Computed values

bare CoSi2(111), ending in a Si-Co-Si trilayer, surface Co atom (bonded to 7 Si, and to C of the adsorbate; 0.3 Å below the adsorbate-free surface's top heavy atom) beside reacted Mo(CO)6 (split into C5MoO5 (on Co and Si) and CO (on Co)), coverage 0.91 per nm²; r2SCAN on r2SCAN+rVV10 geometries (remark: other products may be lower); net Bader charge of the cobalt atom in the ground state -0.63 e; Bader charge on core-ionised Co, counting the hole's positive charge -0.45 e